First-principles data

Calculations on Bi3GeSbTe7 [P3m1] with HSE06@PBE (remark: doubtful: the step to a band edge, which was taken from another method's bands, may not hold here) yield a calculated minimum vertical band gap of 0.550 eV.

With PET-OMAD-S (machine-learned potential), we obtain for CGaGeNb [R3m] an incompressibility of 112 GPa.

With DFT-PBEsol, we obtain for ClMn2P [Cm] (+2.4% biaxial strain parallel to (001)) a volume per atom of 15 A^3/atom.

With PET-MAD-S 1.6 (machine-learned potential), we obtain for PtS8Zr3 [R-3m] a frequency of the lowest Γ-point optical mode (negative values denote imaginary frequencies) of -32.64 cm⁻¹.